Calculated properties

Within r²SCAN, Sc2Au3Ag (space group P4mm, tetragonal) is found to have a density of states within about 0.2 eV of the Fermi level of 0.347 states/eV per atom.

the (10-10) Ag3AuSe2 surface (space group R32, rhombohedral) (8.4 Å thick layer) was studied in MS-B86bl, where its ionization energy equals 5.23 eV.

Within HSE06, a neutral F-site vacancy (site 1 of 3) in KFeAgF6 (space group C2, monoclinic) (periodic cell with 27 atoms) is found to have a calculated gap between filled and empty levels of 1.958 eV, a net spin moment of the cell of 13 μB and a largest spin moment on one atom of 4.212 μB.

Li substituting for Zn in Au7Zn (space group Fm-3m) (1 in 4) was studied in PBEsol, where its density of states within about 0.4 eV of the Fermi level equals 0.307 states/eV per atom.

Within HSE06, a Ta-on-Y substitution (13-fold site) in Y4Ir3Au (space group P4/mmm, tetragonal) (Ta doping level: 6.25%) is found to have a density of states within about 0.4 eV of the Fermi level of 0.432 states/eV per atom.

Within r²SCAN, the (1 1 0) Pt5Zn4Ga surface (space group P4/mmm, tetragonal) (8.0 Å thick layer) (remark: doubtful) is found to have a density of states within about 0.2 eV of the Fermi level of 0.369 states/eV per atom.

Within r2SCAN+rVV10, YZnRhGe2 (space group I-4m2, tetragonal) is found to have a density of states within about 0.2 eV of the Fermi level of 0.353 states/eV per atom.

Within r²SCAN, a neutral Li interstitial in Cs2RbFeF6 (space group Fm-3m) (30-atom cell) is found to have a net spin moment of the cell of 14 μB and a largest spin moment on one atom of 4.067 μB.

Within r2SCAN+rVV10, the (1 0 0) Mo2CoB2 surface (space group Immm, orthorhombic) (9.4 Å thick layer) is found to have a work function of 4.55 eV.

Within HSE12s, the (0 1 0) Sr2CaAu surface (space group Pnma, orthorhombic) (5.2 Å thick layer) is found to have a calculated band gap of 0.00 eV.

A Zr-on-Sc substitution (site 2 of 2) in MgSc4Ag5 (space group P4/mmm, tetragonal) (1 out of 16) was studied in r2SCAN+D3(BJ), where its density of states within about 0.4 eV of the Fermi level equals 0.779 states/eV per atom.

Within PBEsol, CaLa2Te3 (space group P-3m1, trigonal) is found to have a formation energy of -1.61 eV per atom.